{"compound": "CsEuSiS4", "space_group": "P2_12_12_1", "system": "neutral Si vacancy, Si-rich growth conditions", "method": "r2SCAN+rVV10", "remark": "ends as S on Si's site beside a vacancy of S", "formation energy [eV]": 2.55}
{"compound": "Co2GaAl", "space_group": "P4/mmm", "system": "neutral Al vacancy, Al-rich", "method": "r2SCAN", "remark": "ends as Co on Al's site beside a vacancy of Co", "formation energy [eV]": 2.36}
{"compound": "Co2TiSi", "space_group": "Fm-3m", "system": "neutral Co vacancy, Co-rich", "method": "r2SCAN", "formation energy [eV]": 0.93}
{"compound": "ordered Mg0.5Cd0.5Te", "space_group": "P-4m2", "system": "neutral Te vacancy, Te-rich growth conditions", "method": "r2SCAN+rVV10", "formation energy [eV]": 3.20}
{"compound": "Gd3NbO7", "space_group": "Cmcm", "system": "neutral Gd vacancy, site 8g at 0.23 0.27 0.25, Gd-rich", "method": "r2SCAN", "formation energy [eV]": 11.82}
{"compound": "Zn2SnGeAs4", "space_group": "I-4", "system": "neutral As vacancy, As-rich", "method": "r2SCAN", "formation energy [eV]": 2.08}
{"compound": "ScGe (scandium monogermanide)", "space_group": "Cmcm", "system": "neutral Sc vacancy, Sc-rich growth conditions", "method": "r2SCAN", "formation energy [eV]": 2.96}
{"compound": "SmTe3 (samarium tritelluride)", "space_group": "Cmcm", "system": "neutral Sm vacancy, Sm-rich growth conditions", "method": "r2SCAN+rVV10", "formation energy [eV]": 6.58}
{"compound": "SrCaZnBi2", "space_group": "Cmc2_1", "system": "neutral Bi vacancy, lattice site 4a (0 0.43 0.51), μ_Bi at the Bi-rich limit", "method": "r2SCAN+rVV10", "formation energy [eV]": 2.80}
{"compound": "SrCaPdO3", "space_group": "C2/m", "system": "neutral Ca vacancy, Ca-rich growth conditions", "method": "r2SCAN", "formation energy [eV]": 7.24}
{"compound": "Zr2Ni12P7", "space_group": "P-6", "system": "neutral Zr vacancy, site 1d at 1/3 2/3 0.5, Zr-rich", "method": "r2SCAN", "formation energy [eV]": 3.05}
{"compound": "wolframite-type indium vanadate", "system": "neutral vanadium vacancy, V-rich growth conditions", "method": "r2SCAN", "formation energy [eV]": 13.15}